DFT results

- S_O near the amorphous HfO<sub>2</sub>/WS<sub>2</sub> monolayer heterointerface, 3.0 Å from interface 1 in a-HfO<sub>2</sub>, coordinated by 3 Hf: HSE06+D3(BJ) (remark: one site in one model; this method missed its lab check) Fermi-contact term A<sub>iso</sub> for S-33, atom of highest spin density, q = +1 71.8 MHz